- Fe2NiTe3 in R-3c: SevenNet-0 (machine-learned potential) (remark: doubtful: the cell and its end members may not have kept one structure) mixing enthalpy with respect to P63/mmc FeTe and P63/mmc NiTe -7.615 meV/atom